DFT results

- CuMg23Cd7GaO32(010) (Cm): r2SCAN meta-GGA E_surf 1.29 J m-2
- ScNiRh2B (P4/mmm), (110) surface, no spin: r2SCAN meta-GGA E_surf 2.37 J m-2
- Pd2GaSn3(0001) (R-3m): r2SCAN meta-GGA E_surf 0.49 J m-2
- AcSi3(0001) (R-3m): r2SCAN meta-GGA E_surf 0.33 J m-2
- tetragonal iron chromite(101): r2SCAN meta-GGA E_surf 1.49 J m-2
- Cs3SbO(111) (P-4m2): r2SCAN meta-GGA (remark: perhaps lowered by a distortion) E_surf 0.17 J m-2
- PdAu2O4(012) (Fddd): r2SCAN meta-GGA (remark: may be polar) E_surf 0.94 J m-2
- Ba8SiO6(100) (I4/mmm): r2SCAN meta-GGA E_surf 0.45 J m-2
- Ca4Sn3Te7(114) (I4/mmm): r²SCAN+rVV10 (remark: perhaps lowered by a distortion) E_surf 0.44 J m-2
- Sr16Sn7TeO32 (P2/m), (100) surface: r2SCAN meta-GGA E_surf 0.87 J m-2
- Hf3NiPt2(100) (C2/c), spin polarisation off: r2SCAN meta-GGA E_surf 1.82 J m-2
- ZrGeSi (Cmcm), (130) surface: DFT (PBEsol) E_surf 1.62 J m-2
- HgSc2SnS6(211) (I41/amd): r²SCAN+rVV10 (remark: perhaps lowered by a distortion) E_surf 0.63 J m-2
- NaAlGeO4(110) (I-4): r2SCAN meta-GGA E_surf 1.69 J m-2
- Li2MgNi2(10-11) (R-3m), spin polarisation off: DFT (PBEsol) E_surf 0.69 J m-2
- CuPt-ordered GaAlAs2 (R3m), (11-20) surface: r2SCAN meta-GGA E_surf 0.79 J m-2
- MoNiBi4(021) (P21212): r²SCAN+rVV10 E_surf 0.72 J m-2
- Mn5Ga2Si(100) (I4/mmm): r2SCAN meta-GGA E_surf 1.55 J m-2
- tantalum phosphide(110) (I41md): r2SCAN meta-GGA E_surf 2.47 J m-2
- Zn6Be21GeTe28(14-50) (R3): r2SCAN meta-GGA E_surf 0.34 J m-2
- CuCd2InSe4 (Cm), (110) surface: r²SCAN+rVV10 E_surf 0.50 J m-2
- Cs2Ge2SiO7(021) (C2/c): r²SCAN+rVV10 E_surf 0.57 J m-2
- LaAgPb2 (P4/mmm), (111) surface: r2SCAN meta-GGA E_surf 0.65 J m-2
- BeGaSiN3(130) (C222): r2SCAN meta-GGA E_surf 2.58 J m-2
- Sr5Sn2P6(120) (Pbam): r2SCAN meta-GGA (remark: perhaps lowered by a distortion) E_surf 0.83 J m-2
- CuVMoO6(11-1) (P-1): r²SCAN+U+rVV10 E_surf 0.70 J m-2
- Li2MgNi2CuAs3(102) (Amm2), spin polarisation off: r2SCAN meta-GGA E_surf 0.88 J m-2
- HfTi2(11-22) (P6/mmm): r2SCAN meta-GGA E_surf 2.08 J m-2
- Zn2Sn2AsP3(101) (C2): r2SCAN meta-GGA E_surf 0.83 J m-2
- NiCu2Al3(01-12) (P-3m1), spin polarisation off: r2SCAN meta-GGA E_surf 1.27 J m-2
- Zn2PtO4(100) (P21/m): r2SCAN meta-GGA (remark: may be polar) E_surf 1.43 J m-2
- CuAl2PN4(010) (Pmn21): r²SCAN+rVV10 E_surf 2.32 J m-2